shorted metal-ferroelectric-metal structure of Pca2_1 Hf0.5Zr0.5O2(001) with Mo(110) as top and bottom electrodes, 8 cation planes thick, ordered alloy, bcc Mo strained to fit the film, abrupt single-domain model, polarization counted from cubic fluorite, with Al in place of all the outermost cations and 1/2 O removed for each outermost cation at its top interface by PBEsol with a finer k-mesh on r²SCAN+rVV10 geometries (remark: not checked against measurements) -> energy difference between the polarities (polarized up minus down) -0.43 J/m²
W (Im-3m), migration of the C interstitial by r²SCAN+rVV10 + harmonic transition-state theory on rescaled r²SCAN geometries and vibrations (remark: the same calculation in r2SCAN missed its lab check on diffusivities) -> log10 of the diffusivity in m²/s (100 °C) -28.5, log10 of the diffusivity in m²/s (400 °C) -18.8, log10 of the diffusivity in m²/s (800 °C) -14.2, activation energy of diffusion (Arrhenius slope at 400 °C) 1.63 eV, log10 of the diffusion prefactor D0 in m²/s (400 °C) -6.6
clean Ru(0001) surface, TiI4 adsorbed, 1.01 nm² supercell by transition-state theory on r²SCAN+rVV10 -> Arrhenius activation energy of molecular desorption (250 °C) 5.54 eV, log10 of the prefactor of molecular desorption in s⁻¹ (250 °C) 18.0, log10 of the rate constant of molecular desorption in s⁻¹ (150 °C) -48.0, log10 of the rate constant of molecular desorption in s⁻¹ (250 °C) -35.4, log10 of the rate constant of molecular desorption in s⁻¹ (350 °C) -26.8, log10 of the rate constant of molecular desorption in s⁻¹ (450 °C) -20.7
amorphous phase of In-Ga-Zn-O with 2:1:2 cation stoichiometry, O atom (bonded to 1 In, 1 Ga and 2 Zn; 3.64 Å from the defect) at interstitial H (charge +1; as a hydroxyl; nearest metals Ga at 2.3 Å, Zn at 2.4 Å, Ga at 2.5 Å, Ga at 2.9 Å and In at 3.3 Å) by HSE06 on r²SCAN geometries (remark: such values missed their lab check; a learned potential made the glass; includes a lasting rearrangement of the glass) -> quadrupole coupling C_Q of ¹⁷O -1.65 MHz